First-principles data

| formula | space group | system | functional | result |
|---|---|---|---|---|
| IrRhZnAl | F4̄3m | - | r²SCAN | DOS within ~0.2 eV of EF 0.237 states/eV per atom; ⟨vF⟩ 9.661 10⁵ m/s; Drude ħω_p (rms average over x, y and z) 6.655 eV; direction-averaged ρλ 10.95 10⁻¹⁶ Ω m² |
| Hg5S2SeTe2 | C2/m | - | GGA-PBEsol | DOS within ~0.2 eV of EF 0.398 states/eV per atom |
| LaIr2Zn2 | I4/mmm | - | HSE | DOS within ~0.2 eV of EF 0.330 states/eV per atom |
| TiTa₂C₂ | Immm | - | r2SCAN+D3(BJ) | DOS within ~0.2 eV of EF 0.436 states/eV per atom; Drude ħω_p (rms average over x, y and z) 4.582 eV; direction-averaged ρλ 12.23 10⁻¹⁶ Ω m² |
| CdPdNiIn | F4̄3m | on the lattice of MgPdNiIn | r²SCAN | DOS within ~0.2 eV of EF 0.432 states/eV per atom; ⟨vF⟩ 8.292 10⁵ m/s; highest spin moment of any atom 0.000 μ_B; Drude ħω_p (rms average over x, y and z) 7.313 eV; direction-averaged ρλ 8.056 10⁻¹⁶ Ω m² |
| Hf₂V₃Pt | R3̄m | +1.5% uniaxial strain along [0001], other dimensions held | r²SCAN | DOS within ~0.2 eV of EF 0.767 states/eV per atom; total energy per atom referenced to zero strain 3.543 meV/atom; uniaxial tensile stress (negative in compression) 4.727 GPa |
| Hf₂C | P3̄1m | on the lattice of Nb2C | GGA-PBEsol | DOS within ~0.2 eV of EF 0.844 states/eV per atom |
| CoRh₂Au | I4̄m2 | - | HSE | DOS within ~0.2 eV of EF 0.480 states/eV per atom; spin polarisation of the electronic states near the Fermi level -41.58 %; Hill shear modulus 53.65 GPa; Young's modulus (Voigt–Reuss–Hill average) 145.7 GPa; elastic stiffness constant C11 195.2 GPa; elastic stiffness constant C12 174.0 GPa |